DFT results

When a gallium substitutional on germanium in monoclinic RbCs2Ge2Br7 (C2/m, no. 12) is calculated with r²SCAN+rVV10 with HSE06 band edges, the ε(0/1−) − Ev is 0.89 eV and the Ec − ε(0/1−) is 0.88 eV.